r2SCAN+rVV10 run on (0001)-oriented Mg2Ga2Te2S3 surface (P-3m1) finished: surface energy σ = 0.1 J/m²
r2SCAN run on (210)-oriented B3 CaS surface finished: surface energy σ = 0.7 J/m²